SnSiGe2 (space group Fmm2), under biaxial strain of +3% in the (001) plane
functional: PBE
mean density of states in a window of roughly ±0.2 eV centred on EF: 0.087 states/eV per atom

WCrGe2Si2 (space group Amm2)
functional: r2SCAN
remark: doubtful
mean density of states in a window of roughly ±0.2 eV centred on EF: 0.097 states/eV per atom

Zr3CN (space group R-3), under biaxial strain of -2% in the (0001) plane
functional: PBEsol
mean density of states in a window of roughly ±0.2 eV centred on EF: 0.689 states/eV per atom
E_strain: 14.68 meV/atom
average of the two in-plane principal stresses (tension taken as positive): -8.208 GPa

WMo4 (space group Fmmm), shear strain of +3.6% between the [001] and [010] directions
functional: PBEsol
mean density of states in a window of roughly ±0.2 eV centred on EF: 0.605 states/eV per atom
E_strain: 9.695 meV/atom
τ: 5.580 GPa

PbHfNP, sheet, -1.5% biaxial strain in its plane
functional: PBE
mean density of states in a window of roughly ±0.2 eV centred on EF: 0.473 states/eV per atom
average in-plane stress (tensile positive): -0.227 N/m

Pd3AlPb2Br2 (space group Imm2), with the lattice vectors of Pd3AlPb2I2
functional: r²SCAN+rVV10
remark: doubtful: the k-mesh, or the interpolation on it, may be too coarse
mean density of states in a window of roughly ±0.2 eV centred on EF: 0.314 states/eV per atom

MnFe2Co (space group P2/m), under biaxial strain of -2% in the (001) plane
functional: LDA
mean density of states in a window of roughly ±0.2 eV centred on EF: 1.608 states/eV per atom
near-EF spin polarization: 9.36 %
largest single-site spin moment (m_max): 2.095 μ_B

EuGaAl3 (space group I-4m2)
functional: PBEsol
remark: doubtful
mean density of states in a window of roughly ±0.2 eV centred on EF: 0.365 states/eV per atom
near-EF spin polarization: 33.84 %